With r²SCAN+rVV10, we obtain for the (151) surface of ZnVS3 (C2221) (remark: perhaps lowered by a distortion) a γ_surf of 0.32 J/m².
Calculations on ZrNb3Fe8(20-21) surface (No. 156) with DFT-r2SCAN yield a γ_surf of 2.59 J/m².
Calculations on the (213) surface of Fe5B3 (I4/mcm) with DFT-r2SCAN yield a γ_surf of 2.59 J/m².
With r²SCAN+rVV10, we obtain for the (010) surface of K5Ti6Te12 (Pm) a γ_surf of 0.39 J/m².
With DFT-r2SCAN, we obtain for the (20-21) surface of Zr3Rh2In3 (P-62m) a γ_surf of 1.54 J/m².
With DFT-r2SCAN, we obtain for Bi5Mn7O18(01-1) surface (No. 2) a γ_surf of 0.43 J/m².
With DFT-r2SCAN, we obtain for Fe5Co3Al20(011) surface (No. 38) a γ_surf of 1.66 J/m².
Calculations on the (11-21) surface of Cr2Mn (P-3m1) with r²SCAN+rVV10 yield a γ_surf of 2.23 J/m².
Calculations on ZnGe(NH3)2(S4)S2(101) surface (No. 24) with DFT-r2SCAN yield a γ_surf of 0.22 J/m².
In the lab, Ge (Fd-3m) shows a surface energy of 1.06 J/m² ({111} implied). With DFT-r2SCAN, we obtain for 4H-germanium(20-23) surface a γ_surf of 1.10 J/m².
With DFT-r2SCAN, we obtain for Li5BO4(011) surface (No. 61) a γ_surf of 0.79 J/m².
With DFT-r2SCAN, we obtain for the (211) surface of Fe6CoPt (Pm-3) a γ_surf of 2.31 J/m².
Calculations on TaNb3Be4B4(013) surface (No. 25) with DFT-r2SCAN yield a γ_surf of 3.58 J/m².
With DFT-PBEsol, we obtain for Mo(N3)3(100) surface (No. 221) a γ_surf of 0.04 J/m².
Calculations on the (0001) surface of Mo2MnIr9 (R-3m) with r²SCAN+rVV10 yield a γ_surf of 2.88 J/m².
Calculations on the (01-1) surface of Ca2Fe3IrGe4 (P1) with DFT-r2SCAN yield a γ_surf of 1.20 J/m².
With r²SCAN+rVV10, we obtain for MgB2C2(100) surface (No. 58) a γ_surf of 1.69 J/m².
With DFT-r2SCAN, we obtain for Hf5MnSb3(21-30) surface (No. 193) (remark: perhaps lowered by a distortion) a γ_surf of 1.15 J/m².
With DFT-r2SCAN, we obtain for the (20-23) surface of MoRe4C3 (P-6m2) a γ_surf of 3.82 J/m².
Calculations on UTi(10-13) surface (No. 191) with DFT-r2SCAN yield a γ_surf of 2.05 J/m².
Calculations on GaGe14Bi(211) surface (No. 216) with DFT-r2SCAN yield a γ_surf of 0.91 J/m².
Calculations on LiCu3Ga4S8(110) surface (No. 81) with DFT-r2SCAN yield a γ_surf of 0.55 J/m².
With DFT-r2SCAN, we obtain for YFeRu(103) surface (No. 74) a γ_surf of 1.80 J/m².
With DFT-r2SCAN, we obtain for the (10-11) surface of Sr2AgCdSnBi (P3m1) a γ_surf of 0.56 J/m².